{"compound": "TiPt2CuAl2 intermetallic", "space_group": "P2/m", "system": "neutral Ti on the Pt site (13-fold site), supercell size: 36 atoms", "method": "DFT-PBEsol", "electronic density of states near the Fermi level (within about 0.4 eV) [states/eV per atom]": 0.520}
{"compound": "Cu11Sb3 (copper antimonide)", "space_group": "Pm", "system": "neutral Sb on the Cu site (site 1 of 11), supercell size: 28 atoms", "method": "hybrid DFT (HSE06)", "electronic density of states near the Fermi level (within about 0.4 eV) [states/eV per atom]": 0.180}
{"compound": "TiCoSi", "space_group": "P-62m", "system": "V substituting for Ti, 1 in 9", "method": "DFT (r2SCAN)", "electronic density of states near the Fermi level (within about 0.4 eV) [states/eV per atom]": 0.594, "spin polarization around the Fermi energy [%]": 6.02, "M_tot per cell [Bohr magnetons]": 4.234, "maximum local spin moment [Bohr magnetons]": 1.253}
{"compound": "WMn2", "space_group": "P63/mmc", "method": "vdW-DF3-opt2", "electronic density of states near the Fermi level (within about 0.4 eV) [states/eV per atom]": 1.272}
{"compound": "ScFe4Ga4Al4 intermetallic", "space_group": "I4/mmm", "method": "TM", "electronic density of states near the Fermi level (within about 0.4 eV) [states/eV per atom]": 0.510, "spin polarization around the Fermi energy [%]": -26.85, "maximum local spin moment [Bohr magnetons]": 1.511}
{"compound": "Sr4Ni2Pt6Si7Ge", "space_group": "I-42m", "method": "DFT (r2SCAN)", "electronic density of states near the Fermi level (within about 0.4 eV) [states/eV per atom]": 0.492, "mixing energy relative to Sr2NiPt3Si4 and Sr2NiPt3Ge4 in the P-4m2 structure [meV/atom]": 3.561}
{"compound": "Zr3TiN4 (zirconium titanium nitride)", "space_group": "I4/mmm", "system": "O-on-N substitution (next to 1 Ti and 5 Zr), 1 out of 16", "method": "hybrid DFT (HSE06)", "electronic density of states near the Fermi level (within about 0.4 eV) [states/eV per atom]": 0.325}
{"compound": "SrAg5Al7 intermetallic", "space_group": "Imm2", "method": "DFT-PBEsol", "electronic density of states near the Fermi level (within about 0.4 eV) [states/eV per atom]": 0.254}
{"compound": "Au3O4 (gold oxide)", "space_group": "P21/c", "system": "Pd-on-Au substitution (site 2 of 2), 1 out of 12", "method": "hybrid DFT (HSE06)", "electronic density of states near the Fermi level (within about 0.4 eV) [states/eV per atom]": 0.259}
{"compound": "Hf2InN", "space_group": "P63/mmc", "system": "neutral C interstitial, 32-atom cell", "method": "r2SCAN+SOC", "electronic density of states near the Fermi level (within about 0.4 eV) [states/eV per atom]": 0.320}
{"compound": "1T-tantalum disulfide", "system": "Cr-on-Ta substitution, 1 out of 9", "method": "DFT-PBEsol", "electronic density of states near the Fermi level (within about 0.4 eV) [states/eV per atom]": 0.432, "spin polarization around the Fermi energy [%]": -3.53, "M_tot per cell [Bohr magnetons]": 2.325, "maximum local spin moment [Bohr magnetons]": 2.757}
{"compound": "NbNi9Si2", "space_group": "P4/mmm", "method": "DFT (r2SCAN)", "electronic density of states near the Fermi level (within about 0.4 eV) [states/eV per atom]": 0.503}
{"compound": "SrFe2OS2", "space_group": "Pmmn", "system": "Ga substituting for Fe, 12.5% Ga", "method": "DFT (r2SCAN)", "remark": "not the ground state; doubtful: the average over energy may be far from the value at the Fermi level itself, and can even change the other way", "electronic density of states near the Fermi level (within about 0.4 eV) [states/eV per atom]": 0.245}
{"compound": "Sr3CaPd4P4", "space_group": "Pmm2", "method": "DFT-PBEsol", "electronic density of states near the Fermi level (within about 0.4 eV) [states/eV per atom]": 0.455, "Voigt–Reuss–Hill shear modulus [GPa]": 35.43, "polycrystalline Young's modulus (Hill) [GPa]": 93.19, "largest normal-mode wavenumber at the simulation cell's Brillouin-zone center [cm⁻¹]": 340.0, "Poisson's ratio (Hill)": 0.315, "vL (polycrystal) [km/s]": 4.825}
{"compound": "Mg2Au4Sn intermetallic", "space_group": "C2/m", "system": "neutral vacancy on the Sn sublattice, supercell size: 42 atoms", "method": "HISS", "electronic density of states near the Fermi level (within about 0.4 eV) [states/eV per atom]": 0.248}
{"compound": "CsRbHgF6 (cesium rubidium mercury fluoride)", "space_group": "P3m1", "system": "neutral Rb self-interstitial, supercell size: 27 atoms", "method": "DFT (LDA)", "remark": "doubtful: the average over energy may be far from the value at the Fermi level itself, and can even change the other way", "electronic density of states near the Fermi level (within about 0.4 eV) [states/eV per atom]": 0.571}
{"compound": "NbWMo2Si8", "space_group": "P4/mmm", "method": "DFT (r2SCAN)", "electronic density of states near the Fermi level (within about 0.4 eV) [states/eV per atom]": 0.189}
{"compound": "FeCoAl2 intermetallic", "space_group": "Pmma", "system": "Sn-on-Al substitution (next to 2 Co and 6 Fe), 1 out of 16", "method": "DFT (r2SCAN)", "remark": "doubtful: the cells may be in different spin or electronic states, so their differences needn't come from the stated change", "electronic density of states near the Fermi level (within about 0.4 eV) [states/eV per atom]": 0.455, "spin polarization around the Fermi energy [%]": -10.40, "M_tot per cell [Bohr magnetons]": 0.281, "maximum local spin moment [Bohr magnetons]": 2.158}
{"compound": "Ir2Co2PtAl5 intermetallic", "space_group": "C2/m", "system": "neutral Pt on the Ir site, supercell size: 30 atoms", "method": "BLYP", "electronic density of states near the Fermi level (within about 0.4 eV) [states/eV per atom]": 0.387}
{"compound": "BaAu4In6 intermetallic", "space_group": "P-6m2", "method": "DFT (r2SCAN)", "remark": "doubtful", "electronic density of states near the Fermi level (within about 0.4 eV) [states/eV per atom]": 0.367}
{"compound": "Sc2RhGa8 intermetallic", "space_group": "P4/mmm", "system": "neutral vacancy on the Sc sublattice, supercell size: 33 atoms", "method": "HISS", "electronic density of states near the Fermi level (within about 0.4 eV) [states/eV per atom]": 0.279}
{"compound": "PdNiGe (palladium nickel germanide)", "space_group": "P4/nmm", "system": "Sb-on-Pd substitution, 1 out of 8", "method": "DFT (r2SCAN)", "electronic density of states near the Fermi level (within about 0.4 eV) [states/eV per atom]": 0.383}
{"compound": "BaAuGe (barium gold germanide)", "space_group": "P213", "method": "r2SCAN+SOC", "electronic density of states near the Fermi level (within about 0.4 eV) [states/eV per atom]": 0.460}
{"compound": "LaY2Pd9 intermetallic", "space_group": "P4/mmm", "system": "Sc-on-Y substitution, 1 out of 4", "method": "DFT-PBEsol", "electronic density of states near the Fermi level (within about 0.4 eV) [states/eV per atom]": 0.563}